With r2SCAN meta-GGA, we obtain for orthorhombic AuSn$_8$Sb [#21] (-2.4% biaxial strain in the (001) plane) a longest Au–neighbour distance in the first coordination sphere of 2.939 Å and an out-of-plane strain normal to (001) of 3.212 %.
With r2SCAN meta-GGA, we obtain for orthorhombic AuInSn [#38] (+1% uniaxial strain along [001]) a longest Au–neighbour distance in the first coordination sphere of 2.908 Å and an average lateral strain of -0.363 %.
With r2SCAN meta-GGA, we obtain for monoclinic Au$_2$CuSn$_3$ [#12] (-3.6% biaxial strain in the (100) plane) a longest Au–neighbour distance in the first coordination sphere of 2.896 Å and an out-of-plane strain normal to (100) of 4.042 %.
With GGA-PBEsol, we obtain for Au4InBi [R3] (remark: doubtful) a longest Au–neighbour distance in the first coordination sphere of 3.612 Å.
With GGA-PBEsol, we obtain for AuCu5Sn6 [C2/m] (+1% uniaxial strain along [100]) a longest Au–neighbour distance in the first coordination sphere of 2.812 Å and an average lateral strain of -0.355 %.
Calculations on ZrMnAu [C2/m] (-1% biaxial strain in the (010) plane) with GGA-PBEsol yield a longest Au–neighbour distance in the first coordination sphere of 3.106 Å and an out-of-plane strain normal to (010) of 1.660 %.
With DFT-LDA, we obtain for monoclinic Au$_4$O$_3$S$_3$ [#5] (+3% biaxial strain in the (001) plane) a longest Au–neighbour distance in the first coordination sphere of 2.362 Å and an out-of-plane strain normal to (001) of -2.443 %.
With GGA-PBEsol, we obtain for orthorhombic PdAu$_7$ [#65] a longest Au–neighbour distance in the first coordination sphere of 2.937 Å.